First-principles data

## AlN(0001) with 75% F coverage relative to the top-layer Al sites, surface Al atom (bonded to 3 N; 1.8 Å below the adsorbate-free surface's top heavy atom; one of 2 alike) beside intact adsorbed aniline, 1.00 nm⁻² coverage
PBEsol ΔSCF on r²SCAN+rVV10 geometries results
remark: its lab check passed, but had no case like this; the slab has an unscreened polarization field; the slab's own field lowers the top's lines by roughly 0.55 eV against the substrate's; its calibration, in a metal, may not carry over; a bond of the surface opens
core-level Al 2p3/2 binding energy (from the vacuum level of the adsorbate-free surface, calibrated to one measured line): 80.43 eV

## isolated Ni adatom on Ru(10-10)
DFT-PBEsol results
remark: the same calculation in r2SCAN+rVV10 missed its lab check on metal adatoms
adsorption energy from the free atom (negative if bound): -5.214 eV

## pre-reactive complex for gas-phase ligand exchange between Sn(CH3)2Cl2 and Al(CH3)3 to form Sn(CH3)3Cl and Al(CH3)2Cl, singlet spin state
PBE0-D3(BJ)//ωB97X-D3(BJ) results
remark: not checked against measurements
enthalpy at 298 K relative to the separated reactants: -44.8 kJ/mol

## TiO2(101) (anatase, clean surface), N atom (bonded to 2 H and N, and to Ti of the surface) of intact adsorbed N2H4, 0.86 nm⁻² coverage
PBEsol ΔSCF on r²SCAN+rVV10 geometries results
remark: not checked against measurements
core-level N 1s binding-energy shift (relative to N bonded to 2 H and N in gaseous N2H4): 0.16 eV

## P substituting for Al at the coincidence interface of Al3Sc(111) with Si-terminated 3C-SiC(111), substituting for Al 1.3 Å from the interface plane, one solute atom per 1.16 nm², matched at 4:13 surface cells, rotated by 13.9°, SiC strained by 4.1% and 4.1%
DFT (r2SCAN) results
remark: not checked against measurements; an idealized interface, with no sites tried inside the SiC
segregation energy from a substitutional site in bulk Al3Sc (negative if bound): -1.11 eV

## β-Ga2O3 in #12, complex formed by a calcium-for-gallium substitution and a titanium-for-gallium substitution (Ca_Ga–Ti_Ga), charge +1, spin 1/2, on the Ga site with 6 O at a mean 2.00 Å and the Ga site with 6 O at a mean 2.00 Å, about C1 symmetry, nucleus: Ga with 4 O at 1.80 to 1.91 Å, 1.91 Å from the atom with the most spin
DD-PBE0 on HSE06 geometries results
quadrupole coupling eQVzz/h of ⁶⁹Ga: 37.4 MHz
net spin on the atom (in its Voronoi cell): -0.005 electrons

## cation-deficient wurtzite Al0.75Sc0.25N with 2.08% of cation sites vacant to compensate Si on 6.25% of cation sites, biaxially strained (0%) (0001) film, single Al32Sc12Si3N48 SQS, coherent polarization reversal through the layered hexagonal phase
r²SCAN+rVV10 results
remark: not checked against measurements
switching barrier: 285.3 meV per formula unit
energy of the reversed state relative to the start, with the dopants left in place: -0.8 meV per formula unit
spontaneous polarization (half the charge switched along c): 116.6 μC/cm²

## ZnSe (F-43m) with Li on 3.12% of the Zn sites (6.9×10²⁰ cm⁻³), periodic array of neutral dopants, at the undoped r2SCAN lattice, no spin-orbit coupling
HSE06 on r²SCAN geometries results
remark: not checked against measurements
Fermi level below the valence band edge (undoped host with as many holes in jellium): 0.151 eV